## WN (P6$_3$/mmc), W-site Sb (Sb$_\text{W}$) (site 2 of 2), 1 of 16 replaced
r2SCAN results
DOS near E$_F$ (about ±0.4 eV): 0.331 states/eV per atom

## Pt6Li6Zn2SnGe (Fmm2)
PBE results
DOS near E$_F$ (about ±0.4 eV): 0.393 states/eV per atom

## MnP-type CoAs(010) slab, 6.9 Å thin film
r2SCAN results
DOS near E$_F$ (about ±0.4 eV): 0.780 states/eV per atom

## SnGe5Si2 (P3m1)
PBE results
DOS near E$_F$ (about ±0.4 eV): 0.083 states/eV per atom

## L12 YPt$_3$
PBEsol results
remark: doubtful
DOS near E$_F$ (about ±0.4 eV): 0.609 states/eV per atom

## ZrTaIr$_2$Si$_2$ (Pmn2$_1$), neutral Si-on-Ir antisite defect (Si$_\text{Ir}$) (site 2 of 2), 24-site supercell
r²SCAN+SOC results
DOS near E$_F$ (about ±0.4 eV): 0.389 states/eV per atom

## HfZrN (Pmn21), Ta substituting for Zr, 1 in 8
r²SCAN+SOC results
DOS near E$_F$ (about ±0.4 eV): 0.398 states/eV per atom

## TaW$_2$Mo$_2$N$_5$ (P$\bar{6}$m2), neutral vacancy on the Ta sublattice (V$_\text{Ta}$), 40-site supercell
PBE results
DOS near E$_F$ (about ±0.4 eV): 0.483 states/eV per atom

## Hf$_6$O (P$\bar{3}$1c), neutral vacancy on the O sublattice (V$_\text{O}$), 42-site supercell
PBEsol results
DOS near E$_F$ (about ±0.4 eV): 0.657 states/eV per atom

## rhombohedral Bi (R$\bar{3}$m)
LDA results
remark: doubtful
DOS near E$_F$ (about ±0.4 eV): 0.214 states/eV per atom

## PdNiGeSi (Pm), Al substituting for Ge (next to 2 Ge, 2 Ni and 4 Pd), 1 in 8
PBE results
DOS near E$_F$ (about ±0.4 eV): 0.284 states/eV per atom

## MgSnAs$_2$ (R3m), As-site Ge (Ge$_\text{As}$) (next to 3 Mg and 1 Sn), 1 of 14 replaced
PBEsol results
DOS near E$_F$ (about ±0.4 eV): 0.231 states/eV per atom